First-principles data

r²SCAN+rVV10 run on L21 AlCo2Ta, Fe atom occupying an Al lattice site, 1-in-8 replacement finished: substitution energy = 1.31 eV
HSE06 run on MoMnFeAl (P4mm), Ti substituting for Mn, 1 in 8 finished: substitution energy = -0.24 eV